DFT results

| Crystal | Space group | System | Functional | Remark | Result |
|---|---|---|---|---|---|
| ZrN | Fm-3m | in uniaxial strain normal to (110), lateral lattice held | r2SCAN | past the first instability in r2SCAN | lowest phonon frequency at 18% tensile strain (small-supercell wavevectors, translational modes excluded, negative if imaginary) -1.13 THz; lowest phonon frequency at 21% tensile strain (small-supercell wavevectors, translational modes excluded, negative if imaginary) -2.20 THz |
| BN | P6_3/mmc, #194 | layered hexagonal structure, uniaxial tension along [10-10], other stresses relaxed | r²SCAN+rVV10 | - | lowest phonon frequency at 15% tensile strain (small-supercell wavevectors, translational modes excluded, negative if imaginary) 1.84 THz |
| TaAl3 | I4/mmm, #139 | tI8 D0₂₂, shear loading on (110) toward [1-10], all other stresses relaxed | r2SCAN | past the first instability in r2SCAN | minimum phonon frequency over q-points commensurate with a small supercell at a shear strain of 17.5% (excluding acoustic modes at Γ, imaginary given as negative) -1.32 THz |
| CdTe | F-43m | in biaxial tension in (111), equal strains in the plane, free along its normal | r2SCAN | - | min. phonon freq. (10% biaxial strain, small-supercell q-points, excl. Γ acoustic modes, imaginary if < 0) 0.97 THz; min. phonon freq. (14% biaxial strain, small-supercell q-points, excl. Γ acoustic modes, imaginary if < 0) 0.30 THz |
| ZnTe | F-43m, #216 | under [111] uniaxial tensile stress | r2SCAN | - | lowest phonon frequency at 12.5% tensile strain (small-supercell wavevectors, translational modes excluded, negative if imaginary) 1.36 THz |